Compound  Space group  System  Theory  Work function Φ [eV]
RuOs3Si4  Im-3m  (100) surface  r2SCAN meta-GGA  4.62
ZrTaC2  R-3m  (10-14) surface  DFT (PBEsol)  3.59
MnFe3Ga  No. 11  (010) slab  r2SCAN meta-GGA  4.63
Ta5N6  No. 193  (11-22) slab  r2SCAN meta-GGA  4.11